dimerized Si(100) (2×1) with a monolayer of H, one on each dimer atom, C atom (in C8H18N2Ni; bonded to H, N and 2 C; one of 2 alike) of the adsorbed product of the step Si-H* + Ni(iPr-amd)2 → Si-Ni(iPr-amd)* + HiPr-amd (iPr-amd = N,N'-diisopropylacetamidinato), surface coverage 0.85 nm⁻² | HSE06 ΔSCF on r2SCAN+rVV10 geometries (remark: its lab check passed, but had no case like this; the product may have lower forms) | C 1s BE (vs. E_vac of the adsorbate-free surface, one-point calibration to experiment): 290.59 eV
clean TiN(100), C atom (in C12H29N3Ta; bonded to 3 H and C; one of 7 alike) of the adsorbed product of the step Ta(NtBu)(NEt2)3 → Ta(NtBu)(NEt2)2* + NEt2*, surface coverage 0.86 nm⁻² | RPBE ΔSCF on r2SCAN+rVV10 geometries (remark: its lab check passed, but had no case like this; the product may have lower forms; the hole is probably overscreened in this small cell) | BE(C 1s) relative to the Fermi edge with single-line experimental calibration: 285.73 eV
bare MgO(100), C atom (in a molecule with no bond to the surface; bonded to 3 H and Si; one of 6 alike) of intact adsorbed SiMe3(NHSiMe3), coverage 0.71 per nm² | HSE06 ΔSCF on r2SCAN+rVV10 geometries (remark: its lab check passed, but had no case like this) | C 1s BE (vs. E_vac of the adsorbate-free surface, one-point calibration to experiment): 288.84 eV
α-cristobalite SiO2(101) with 4.9 single silanols per nm², C atom (in C7H17HfN2O2; bonded to H and 2 O) of the adsorbed product of the step O-Hf(NEtMe)3* + HCOOH → O-Hf(NEtMe)2(O2CH)* + HNEtMe (earlier: Hf(NEtMe)4 binds at O-H and loses NEtMe as HNEtMe), coverage 0.61 per nm² | PBEsol ΔSCF on r2SCAN+rVV10 geometries (remark: its lab check passed, but had no case like this; the product may have lower forms; less sure, as electrons probably drifted into a level that the hole pulls down) | C 1s BE (vs. E_vac of the adsorbate-free surface, one-point calibration to experiment): 294.11 eV
β-Si3N4(0001) with 6.0 NH2 and 6.0 NH per nm², C atom (in C4H13N2Si; bonded to N and 3 C) of the adsorbed product of the step N-SiH2(NHtBu)* + NH2 → N-SiH(NH2)(NHtBu)* + H (earlier: SiH2(NHtBu)2 binds at N-H and loses NHtBu as tBuNH2), coverage 0.67 per nm² | PBEsol ΔSCF on r2SCAN+rVV10 geometries (remark: its lab check passed, but had no case like this; the product may have lower forms) | C 1s BE (vs. E_vac of the adsorbate-free surface, one-point calibration to experiment): 290.37 eV
pristine Pd(111), C atom (in C2H5Al; bonded to 2 H, C and Al) of reacted AlEt3 (split into C2H5Al (on Pd) and 2 × C2H5 (on Pd)), surface coverage 0.95 nm⁻² | RPBE ΔSCF on r2SCAN+rVV10 geometries (remark: its lab check passed, but had no case like this; other products may be lower) | BE(C 1s) relative to the Fermi edge with single-line experimental calibration: 283.52 eV
bare Cu(111), C atom (in C4O4W; bonded to O and W, and to Cu of the surface; one of 2 alike) of the adsorbed product of the step W(CO)5* → W(CO)4* + CO* (earlier: W(CO)6 dissociates at its bond to CO), coverage 1.14 per nm² | RPBE ΔSCF on r2SCAN+rVV10 geometries (remark: its lab check passed, but had no case like this; the product may have lower forms) | BE(C 1s) relative to the Fermi edge with single-line experimental calibration: 285.40 eV
bare AlN(10-10), C atom (bonded to 3 H and C; one of 4 alike) of intact adsorbed Hf(NEtMe)4, coverage 0.59 per nm² | r2SCAN ΔSCF on r2SCAN+rVV10 geometries (remark: its lab check passed, but had no case like this; partly dissociated, with a bond stretched by over 18%; at best metastable, as a reacted form is lower) | C 1s BE (vs. E_vac of the adsorbate-free surface, one-point calibration to experiment): 289.88 eV